Calculated properties

formula	symmetry	case	functional	remark	result	observed
cubic TiAgAl<sub>2</sub>	Fm-3m, #225	-	N12	-	D(E) averaged from about 0.2 eV below to about 0.2 eV above E<sub>F</sub> 0.931 states/eV per atom; average band velocity magnitude at E<sub>F</sub> 2.588 10⁵ m/s	-
tetragonal NbAuAl<sub>2</sub>	P4/mmm, #123	biaxially strained by +2% in the (100) plane	DFT-PBEsol	-	D(E) averaged from about 0.2 eV below to about 0.2 eV above E<sub>F</sub> 0.357 states/eV per atom; average band velocity magnitude at E<sub>F</sub> 4.733 10⁵ m/s; strain energy 8.597 meV per atom; average in-plane stress (σ<sub>xx</sub> + σ<sub>yy</sub>)/2 (tensile > 0) 4.159 GPa	-
HgZn4Se2Te3	R3m	+2.4% uniaxial strain along [11-20]	hybrid DFT (HSE06)	-	calculated E<sub>g</sub>^dir 0.595 eV	-
cubic In<sub>3</sub>AlN<sub>4</sub>	P-43m, #215	biaxially strained by -1% in the (001) plane	GFN1-xTB (tight binding)	-	strain energy 1.054 meV per atom; average in-plane stress (σ<sub>xx</sub> + σ<sub>yy</sub>)/2 (tensile > 0) -1.067 GPa	-
AlGa2NAs2	Imm2	+1.5% uniaxial strain along [100]	hybrid DFT (HSE06)	-	calculated E<sub>g</sub> 0.5 eV	-
CdAlAsSe	R3m	-	GW (G0W0@HSE06)	-	calculated E<sub>g</sub> 2.4 eV	-
chalcopyrite CdSnSb<sub>2</sub>	-	biaxially strained by -2.4% in the (100) plane	DFT (r2SCAN)	-	lowest zone-centre optic mode frequency (negative when imaginary) 31.27 1/cm	-
trigonal RbGaPH	P3m1, #156	-	DFT (LDA)	-	formation energy from the elements -0.5 eV/atom	-
cubic trihafnium tetranitride	I-43d, #220	uniaxial strain ε = +3% along [110]	hybrid DFT (HSE06)	without LO-TO splitting	top zone-centre optical mode 706 1/cm	-
triclinic Bi<sub>2</sub>Sb<sub>4</sub>O<sub>8</sub>Te	P-1, #2	-	r2SCAN+D4	-	calculated E<sub>g</sub> 1.7 eV	-
SiO2	I-42d	+3% uniaxial strain along [110]	DFT (r2SCAN)	-	low-frequency dielectric constant 4	unstrained SiO2 (phase not stated): static permittivity 3.9
AlB2-type TaB2	P6/mmm	-	AM05	-	formation energy from the elements -0.7 eV/atom	formation enthalpy -209.2 kJ/mol (298 K)
Ir3PtAl4	Pmmm	-	HSE12s	-	D(E) averaged from about 0.2 eV below to about 0.2 eV above E<sub>F</sub> 0.174 states/eV per atom	-
tetragonal Sn<sub>2</sub>CuIn	P4/mmm, #123	-	DFT-PBEsol	-	(ρλ)_ab 7.734 10⁻¹⁶ Ω m²; ρλ along the c-axis 7.793 10⁻¹⁶ Ω m²; ν (Hill average) 0.448	-
orthorhombic Cs<sub>2</sub>KNaOAt<sub>2</sub>	Immm, #71	-	HSE12s+SOC	doubtful: the cell and its end members may not have kept one structure	mixing energy relative to Cs<sub>2</sub>Na<sub>2</sub>OAt<sub>2</sub> and Cs<sub>2</sub>K<sub>2</sub>OAt<sub>2</sub> in the I4/mmm structure -4.903 meV per atom	-
K2 O5 S1 Se1	P1	-	DFT (r2SCAN)	doubtful	CBM effective mass 3.44 m_0	-
hexagonal Ni<sub>3</sub>In<sub>2</sub>Sb	P6/mmm, #191	-	hybrid DFT (HSE06)	-	calculated E<sub>g</sub> 0.0 eV	-
orthorhombic RuCoAl	Cmcm, #63	-	hybrid DFT (HSE06)	-	longitudinal wave velocity of the polycrystalline aggregate 6.290 km/s; speed of sound (shear waves, polycrystal) 3.535 km/s; Debye temperature (elastic) 495.1 K	-
tetragonal CaLu<sub>2</sub>AlO	P4/mmm, #123	-	DFT-PBEsol	-	electrical resistivity at 300 K 28 micro-ohm cm	-
tetragonal YPt<sub>2</sub>Zn	I4/mmm, #139	-	BEEF-vdW	without LO-TO splitting	top zone-centre optical mode 205 1/cm	-
monoclinic Li<sub>2</sub>CrInO<sub>4</sub>	C2/m, #12	-	PET-OMat-S (machine-learned potential)	-	Γ-point frequency of the computational cell's topmost phonon branch 605.7 1/cm	-
cubic Au<sub>3</sub>TaSe<sub>4</sub>	P-43m, #215	-	DFT (LDA)	-	volume per atom 26 Å³/atom	-
triclinic MgCdZnTe<sub>3</sub>	P1, #1	-	GW (G0W0@PBE)	-	calculated E<sub>g</sub>^dir 2.409 eV	-
orthorhombic Sr<sub>2</sub>Bi<sub>2</sub>O<sub>7</sub>	Imma, #74	-2.4% axial strain along [001] at fixed cross-section	M06-SX	-	calculated E<sub>g</sub>^dir 2.511 eV	-
tetragonal Ba<sub>4</sub>CaTe<sub>5</sub>	I4/mmm, #139	-	PET-OMat-S (machine-learned potential)	without LO-TO splitting	top zone-centre optical mode 158 1/cm	-
tetragonal Ca<sub>3</sub>W<sub>2</sub>N<sub>6</sub>	I4/mmm, #139	-3.6% biaxial strain in (001), no Poisson relaxation	hybrid DFT (HSE06)	-	calculated E<sub>g</sub> 0.0 eV	-
Ga2AlAs3	I-4m2	+1% biaxial strain in the (001) plane	N12	-	calculated E<sub>g</sub>^dir 0.799 eV	-
TiAg2In4	P4/mmm	-	DFT (r2SCAN)	-	volume per atom 21 Å³/atom	-
rhombohedral In<sub>4</sub>Al<sub>3</sub>As<sub>2</sub>Sb<sub>5</sub>	R3m, #160	uniaxial strain ε = +1% along [0001]	DFT (r2SCAN)	-	average Poisson strain -0.221 %	-
ZrPt2SSe5	P3m1	+2.25% uniaxial strain along [0001]	r2SCAN+D3(BJ)	without LO-TO splitting	top zone-centre optical mode 317 1/cm	-
orthorhombic MgCu<sub>2</sub>O<sub>4</sub>	Pmna, #53	-	DFT-PBEsol	-	volume per atom 10 Å³/atom	-
tetragonal Fe<sub>2</sub>Co<sub>3</sub>Pt	P4mm, #99	-	BLYP	doubtful: it includes the strain energy of another functional's geometry	formation energy from the elements 0.0 eV/atom	-